{"compound": "ordered Mg0.25Cd0.75Te", "space_group": "P-43m", "system": "start: r²SCAN, carriers: electrons", "method": "G₀W₀@r²SCAN, with spin-orbit coupling where it matters, averaged at 300 K", "mean electron mass by G0W0 [mₑ]": 0.14}